Calculated properties

At the HSE06 level, LiLuTeSe (R3m) shows a volume of 25 Å³ per atom.
Experiment gives CuInTe2 (I-42d) a density of 6.1 g/cm³ (chalcopyrite) and a cohesive energy of 2.78 eV per atom (mass spectrometry). According to r²SCAN+rVV10, copper indium telluride (I-42d) has a density of 6.04 g/cm³, an energy above competing phases of -35 meV/atom and a cohesive energy of 3.28 eV/atom.
At the r2SCAN level, CsP2O4N (Pmn21) shows a volume of 18 Å³ per atom.
At the r2SCAN level, LiGaSi (F-43m) shows a shear modulus of 58 GPa and a Young's modulus of 133 GPa.
According to PBEsol, Ba4CaTl2Sb (I4/mcm) has a formation energy of -0.6 eV per atom.
At the PBE level, chromium antimony trisulfide (Pnma) shows a volume of 21 Å³ per atom.
At the r2SCAN level, Lu3Ru11B4 (P6/mmm) shows a magnetic moment of 0.0 μB per atom.
According to HSE06+D3, CuHgSBr (Pmma) has a magnetic moment of 0.0 μB per atom.
At the HSE06 level, cadmium hafnate (Pnma) shows a calculated band gap of 4.0 eV.
At the r2SCAN level, MnCrMoO6 (C2/m) shows a formation energy of -2.2 eV per atom.
According to r2SCAN, ScMgGe (P-62m) has a calculated band gap of 0.0 eV.
According to r²SCAN+U, Pr2CoPtO6 (P21/c) has a volume of 12 Å³ per atom.
According to PBE, Na4EuSi2Te6 (C2/m) has a formation energy of -0.8 eV per atom.
According to r²SCAN+rVV10, antifluorite dimagnesium carbide has a formation energy of 0.2 eV per atom.
According to r2SCAN, YNi2O4 (I41/a) has a density of 6.12 g/cm³, an energy above competing phases of 18 meV/atom, a cohesive energy of 5.66 eV/atom and a states at Fermi level of 0.12 per eV per atom.
At the HSE06 level, Ba3ThPo2O9 (P-3m1) shows a magnetic moment of 0.0 μB per atom.
Experimentally, AgOCN (P21/m) has a formation enthalpy of -21.2 kcal/mol (cyanate, single crystal). According to r²SCAN+rVV10, silver isocyanate (P21/m) has a formation energy of -0.3 eV per atom.
At the r2SCAN level, cubic indium zinc sulfide shows a formation energy of -0.8 eV per atom.
According to HSEsol, strontium hydride (P6/mmm) has a magnetic moment of 0.0 μB per atom.
At the r²SCAN+U level, Na2Al2Ti2O7 (P1) shows a density of 3.40 g/cm³ and an energy above competing phases of 56 meV/atom.
According to r2SCAN, La2RhTl8 (P4/mmm) has a magnetic moment of 0.0 μB per atom.
At the r2SCAN level, Mg4CdZnN4 (I212121) shows a density of 4.35 g/cm³, an energy above competing phases of 93 meV/atom and a cohesive energy of 3.41 eV/atom.
At the RPBE against the same mixture level, tin monophosphide (P63/mmc) (compare: mixture) shows an energy in RPBE above the mixture of its competing phases of 26 meV per atom.
According to PBEsol, at 300 K with vibrations, CsTlHfO3 (Cmcm) has a volume at 300 K with vibrations by PBEsol of 22.04 Å³ per atom.